Simulation summary

* C$_{36}$H$_{30}$N$_4$ (P$\bar{1}$, No. 2), at 2 GPa: HSE06+D3(BJ) lowest zone-centre optic mode frequency (negative when imaginary) 61.98 cm⁻¹